{"formula": "free-standing (-111) slab of monoclinic (P21/c) Hf₀.₅Zr₀.₅O₂ with 6 cation layers", "case": "layer-ordered Hf/Zr, no adsorbates, 1 Be on Hf sites with 1 O vacancy per 44 Å² cell, dopants in the middle layers", "xc": "r²SCAN on r²SCAN+rVV10 geometries", "remark": "not checked against measurements", "E_sol(Be) per Be, wurtzite BeO absorbed, monoclinic HfO₂ expelled [eV per Be]": 3.068, "magnitude of the change in the vacuum-level step ΔE_vac due to doping [eV]": 0.35}
{"formula": "a free-standing (001) film of 6 cation layers cut from monoclinic (P21/c) ZrO2", "case": "2×1 cell, bare, doped with 1 Be for Zr and 1 O vacancy per 54 Å² cell, dopants in the second cation layer", "xc": "LDA on r²SCAN+rVV10 geometries", "remark": "not checked against measurements", "E_sol(Be) per Be, wurtzite BeO absorbed, monoclinic ZrO₂ expelled [eV per Be]": 1.888, "doping-induced change in the vacuum level difference (dopant-side surface minus opposite surface) [eV]": -0.05}